Within PBEsol, tetragonal SrIrBN(1 0 0) in No. 129 (slab thickness = 16.9 Å) is found to have a density of states N(E) averaged over approximately E$_{F}$ ± 0.2 eV of 0.494 states/eV per atom.
Within BEEF-vdW, the (10-11) surface of RuIr2Co2 in R-3m (9.1 Å film) is found to have a density of states N(E) averaged over approximately E$_{F}$ ± 0.2 eV of 1.538 states/eV per atom, a spin polarization near the Fermi level of -19.43 % and a maximum local spin moment of 1.798 μ_B.